crystal  symmetry  system  theory  remark  result  measured
Se  C2  Sb substituting for Se (site 2 of 2), under +2% of biaxial strain in the (11-20) plane, 1 in 24  GGA-PBEsol  -  unit-cell edge length a 7.172 angstrom; lattice constant b 3.995 angstrom; cell length c 5.238 angstrom; average distance from the dopant site to its 2 nearest neighbors 2.690 angstrom; change in average atomic volume 1.328 %  -
Al3N2As  Imm2  -  r2SCAN+SOC  -  density of states within about 0.4 eV of the Fermi energy 0.114 states/eV per atom  -
orthorhombic PtNiSi2  Pmn2_1  -  r2SCAN meta-GGA  -  unit-cell edge length a 3.496 angstrom; lattice constant b 5.363 angstrom; cell length c 5.802 angstrom; density 9.463 g/cm³; mean nearest-neighbour distance 2.348 angstrom; shortest interatomic distance 2.343 angstrom  -
cubic strontium titanate  -  gallium incorporated on the titanium sublattice, 1 in 8  GGA-PBEsol  doubtful: it includes the strain energy of another functional's geometry  substitution energy 5.7 eV  -
antifluorite Mg2Ge  Fm-3m  -  SCAN  doubtful: it includes the strain energy of another functional's geometry  formation energy -0.3 eV/atom  formation enthalpy = -0.399 eV/atom (CaF2 type (C1), 298 K)
monoclinic ordered GeSe0.5Te0.5  P2_1/m  atomically thin sheet, 1 layer  HSE06@PBE  -  computed energy band gap 1.4 eV  -
rhombohedral Pb2CGe  R3m  (11-20)-oriented surface, 8.2 Å film  GGA-PBEsol  doubtful: the cells may differ in a second way, such as a distortion that only some of them made, so their differences needn't come from the stated change  density of states within about 0.2 eV of the Fermi energy 0.398 states/eV per atom  -
C15 ScNi2  -  silver incorporated on the nickel sublattice, 1 in 16  PET-OMat-S (machine-learned potential)  -  substitution energy 1.1 eV  -
monoclinic GeSi2O6  C2  neutral missing germanium atom, 36-atom cell, from the pure elements  r2SCAN meta-GGA  -  formation enthalpy 12.7 eV  -
PbSn4  I-4m2  (100) surface, 4.7 Å film  GGA-PBEsol  -  WF 4.1 eV  -
GeSb2Te4  R3m  -  HSE06@PBE  -  computed max. energy gap near EF 0.300 eV; computed HOMO-LUMO gap 0.300 eV  -
trigonal ordered Sn0.5Ge0.25Si0.25  P3m1  neutral antisite silicon on the germanium sublattice, 36-atom cell  DFT-LDA  -  density of states within about 0.4 eV of the Fermi energy 0.258 states/eV per atom  -